Calculated properties

[MACE-MPA-0 (machine-learned potential)] LiLuNiSn (F-43m): lowest zone-center optical phonon frequency (negative if imaginary) = 145.5 1/cm
[PBEsol] SrPdRuGe2 (I-4m2): lowest zone-center optical phonon frequency (negative if imaginary) = 122.7 1/cm, ρ_ph(300 K) in the ab plane = 21.37 μΩ-cm, 300 K lattice-scattering resistivity along c = 12.83 μΩ-cm, electron-phonon coupling constant λ = 0.219, electron mean free path (EMFP) at 300 K = 11.88 nm
[PBEsol] Zn2Y2Cu2As3P (Cm): lowest zone-center optical phonon frequency (negative if imaginary) = 65.47 1/cm
[PBEsol] In4PbS3 (I4/mmm): lowest zone-center optical phonon frequency (negative if imaginary) = -26.68 1/cm
[PET-OMat-S (machine-learned potential)] Y₂BiO₂ (I4/mmm): lowest zone-center optical phonon frequency (negative if imaginary) = 58.64 1/cm
[PET-OMat-S (machine-learned potential)] Zn₃S₂Te (I-4m2): lowest zone-center optical phonon frequency (negative if imaginary) = 55.43 1/cm, directionally averaged lattice thermal conductivity κ_L at 300 K = 9.028 W/m-K, lattice contribution to the thermal conductivity normal to the c axis at 300 K = 10.08 W/m-K, average lattice thermal conductivity of the isotopically pure crystal at 300 K = 9.366 W/m-K
[r2SCAN] Ga₂AlB₃N₂Sb₄ (Cm): lowest zone-center optical phonon frequency (negative if imaginary) = 46.42 1/cm
[HSE06] MgCd₃Zn₂Se₆ (P3m1), +1.6% equibiaxial strain in (11-20): lowest zone-center optical phonon frequency (negative if imaginary) = 24.53 1/cm
[PBEsol] HfSiGe2O8 (Pmmm): lowest zone-center optical phonon frequency (negative if imaginary) = 82.64 1/cm, orientationally averaged electronic relative permittivity ε_r,∞ = 4.532, long-wavelength refractive index n_∞ averaged over polarisation directions = 2.129
[MACE-MPA-0 (machine-learned potential)] La₃Y₃Hg₃Mg₂Al (Imm2): lowest zone-center optical phonon frequency (negative if imaginary) = 31.33 1/cm
[r2SCAN] CsHSe₃ (P2₁): lowest zone-center optical phonon frequency (negative if imaginary) = 18.79 1/cm, orientationally averaged electronic relative permittivity ε_r,∞ = 4.131, long-wavelength refractive index n_∞ averaged over polarisation directions = 2.033
[GFN1-xTB (tight binding)] Pb3SnSe3Te (R3m), -2% biaxial strain in the (0001) plane: lowest zone-center optical phonon frequency (negative if imaginary) = 32.51 1/cm